According to r2SCAN ΔSCF on HSE06+D3(BJ) geometries, an S atom (bonded to 3 W at 2.36 to 2.38 Å; 3.2 Å from the defect's centre; 1.4 Å into the monolayer WS2 from the other interface) at an S vacancy (charge -1; spin moment 1 μB; 1.5 Å into the monolayer WS2 from the interface) in a stack of amorphous HfO2 film on a monolayer of WS2 (remark: atoms' shifts narrowly missed their lab check; one small model of the interface; the mean of any spin-split line) has a S 2p BE shift with respect to the mean line of pristine 1L WS2 of -0.61 eV.
At the r2SCAN ΔSCF level, a substitutional sulfur impurity adjacent to a substitutional arsenic impurity in diamond-cubic Ge [Fd-3m] (at the measured lattice, charge +1, atom: S with 3 Ge at 2.37 to 2.38 Å, part of the defect) (remark: such values missed their lab check, which had only other elements; one k-point can split like atoms by about 0.3 eV) shows a S 2p BE shift referenced to the sulfur-on-germanium defect with charge 0 of 0.17 eV, a S 2p initial-state CLS vs. S_Ge (q = 0) of 0.04 eV and a final-state component of the S 2p CLS (vs. S_Ge with q = 0) of 0.13 eV.
According to HSE06 ΔSCF on r2SCAN geometries, a sulfur substitutional on nitrogen adjacent to a germanium substitutional on aluminum in wurtzite AlN (charge -2, atom: S with 3 Al at 2.20 to 2.25 Å and 1 Ge at 2.32 Å, part of the defect) (remark: such values missed their lab check, which had only other elements) has a S 2p BE shift referenced to the sulfur-on-nitrogen defect with charge +1 of -1.36 eV.
At the PBEsol ΔSCF on r2SCAN geometries level, hydrogen at an interstitial site adjacent to a sulfur substitutional on oxygen in m-HfO2 (charge +3, on the O site with 3 Hf at 2.04 to 2.14 Å, atom: S with 1 O at 1.70 Å and 4 Hf at 2.50 to 3.23 Å, part of the defect) (remark: such values missed their lab check, which had only other elements) shows a S 2p BE shift referenced to the sulfur-on-oxygen defect with charge 0 of 3.31 eV.